Simulation summary

Calculations on a vanadium-on-titanium substitution in a sheet of titanium disulphide (1-in-12 replacement) with GGA-PBE (remark: doubtful) yield a work function of 5.8 eV.
With GGA-PBE, we obtain for the (11-20) facet of NiPd in R-3m, #166 (5.3 Å thick layer) a work function of 4.5 eV.
Calculations on the (11-20) surface of NbMoN2 in P-6m2 (7.2 Å film) with GGA-PBEsol yield a work function of 4.3 eV.
With DFT-LDA, we obtain for the (100) surface of SrAg2As2 in P4/nmm (4.4 Å film) a work function of 4.3 eV.